DFT results

fourth transition state in the aqueous oxidation of the Si-Si bond of Si(SiH3)F2-SiH3 (a cluster model of silicon) by HO2⁻, 3 further explicit waters, etchant at 1 mol/L, multistep oxidation; at this point: Si-O forms, Si-Si breaks, O-O breaks and H transfer; ωB97M-V/SMD//B3LYP-D4; Wiberg bond index of the Si–Si bond to the leaving group: 0.65; IAO net charge q(Si) of the central atom: 1.34 e; IAO charge on the leaving Si: 0.25 e